First-principles data

When HfSi2N4 (space group R3m) is calculated with GLLB-SC, the computed band gap is 4.42 eV.
When W$_{2}$MoSi$_{6}$ (space group C222, no. 21) ((100) in-plane biaxial strain of -1.2%) is calculated with HSE06 hybrid DFT, the computed band gap is 0.28 eV.